Computed values

Au2 Ca1 Pt1 [P4/mmm] by r²SCAN -> mean Bader charge (Ca) 1.39 e, mean Bader charge (Pt) -0.56 e, mean Bader charge (Au) -0.41 e
Mn2IBr2F [P3m1] by r2SCAN+U+rVV10 -> mean Bader charge (Mn) 1.38 e, mean Bader charge (I) -0.56 e, mean Bader charge (Br) -0.68 e, mean Bader charge (F) -0.86 e
Co3Si7 [Im-3m] by r²SCAN -> mean Bader charge (Co) -1.09 e, mean Bader charge (Si) 0.47 e
Ac1 Bi1 H1 Li1 [P3m1] by r²SCAN -> mean Bader charge (Li) 0.85 e, mean Bader charge (Ac) 1.78 e, mean Bader charge (Bi) -1.87 e, mean Bader charge (H) -0.76 e
B2 Co5 Ge1 Mn2 [P4/mbm] by r²SCAN -> mean Bader charge (Mn) 0.82 e, mean Bader charge (Co) -0.16 e, mean Bader charge (Ge) 0.01 e, mean Bader charge (B) -0.41 e
Al1 Sn1 Sr2 [P2_1/m] by r²SCAN -> mean Bader charge (Sr) 1.33 e, mean Bader charge (Al) -0.62 e, mean Bader charge (Sn) -2.03 e
Sr3AlN3 [P21/c] by r²SCAN -> mean Bader charge (Sr) 1.40 e, mean Bader charge (Al) 2.41 e, mean Bader charge (N) -2.20 e
Ge1 Ir1 Pr1 [Pnma] by r²SCAN -> mean Bader charge (Pr) 1.46 e, mean Bader charge (Ir) -1.29 e, mean Bader charge (Ge) -0.17 e
Ag2GeS3 [Imm2] by r²SCAN -> mean Bader charge (Ag) 0.45 e, mean Bader charge (Ge) 1.37 e, mean Bader charge (S) -0.76 e
Ag1 Au2 Y1 [Pmmn] by r²SCAN -> mean Bader charge (Y) 1.82 e, mean Bader charge (Ag) -0.12 e, mean Bader charge (Au) -0.85 e
Mo1 S1 Se3 W1 [P3m1] by r2SCAN+rVV10 -> mean Bader charge (W) 1.16 e, mean Bader charge (Mo) 1.20 e, mean Bader charge (Se) -0.56 e, mean Bader charge (S) -0.68 e
Pt5 Pu1 [F-43m] by r²SCAN -> mean Bader charge (Pu) 1.75 e, mean Bader charge (Pt) -0.35 e
RbMgPuTe3 [P21/m] by r2SCAN+rVV10 -> mean Bader charge (Rb) 0.81 e, mean Bader charge (Mg) 1.60 e, mean Bader charge (Pu) 1.60 e, mean Bader charge (Te) -1.34 e
Ag1 Au7 Bi2 In2 [C2/m] by r²SCAN -> mean Bader charge (Ag) 0.30 e, mean Bader charge (Au) -0.38 e, mean Bader charge (In) 0.70 e, mean Bader charge (Bi) 0.47 e
Br8 Cr1 K3 Tl3 [C2/m] by r2SCAN+U+rVV10 -> mean Bader charge (K) 0.84 e, mean Bader charge (Tl) 0.68 e, mean Bader charge (Cr) 1.30 e, mean Bader charge (Br) -0.73 e
perovskite TbRhO3 by r²SCAN -> mean Bader charge (Tb) 2.20 e, mean Bader charge (Rh) 1.30 e, mean Bader charge (O) -1.17 e
La2CoNi3 [R-3m] by r²SCAN -> mean Bader charge (La) 1.10 e, mean Bader charge (Co) -0.45 e, mean Bader charge (Ni) -0.58 e
La1 Pt1 Zn4 [Pmma] by r²SCAN -> mean Bader charge (La) 1.44 e, mean Bader charge (Pt) -1.39 e, mean Bader charge (Zn) -0.01 e
C36H20F8N4O8 [P-1] by r2SCAN+rVV10 -> mean Bader charge (C) 0.45 e, mean Bader charge (H) 0.22 e, mean Bader charge (O) -1.25 e, mean Bader charge (N) -1.37 e, mean Bader charge (F) -0.68 e
La3 Ni1 [Pnma] by r²SCAN -> mean Bader charge (La) 0.56 e, mean Bader charge (Ni) -1.67 e
SrIrIn6 [Pmma] by r²SCAN -> mean Bader charge (Sr) 1.35 e, mean Bader charge (Ir) -1.38 e, mean Bader charge (In) 0.00 e
KFe2As2 [I4/mmm] by r²SCAN -> mean Bader charge (K) 0.80 e, mean Bader charge (Fe) 0.57 e, mean Bader charge (As) -0.97 e
Cu3 Ga2 Sr1 [Cmcm] by r²SCAN -> mean Bader charge (Sr) 1.37 e, mean Bader charge (Cu) -0.40 e, mean Bader charge (Ga) -0.08 e
Al3 Au1 Ir1 Ni1 Zr3 [P-6] by r²SCAN -> mean Bader charge (Zr) 1.64 e, mean Bader charge (Ni) -3.03 e, mean Bader charge (Ir) -3.09 e, mean Bader charge (Au) -2.51 e, mean Bader charge (Al) 1.24 e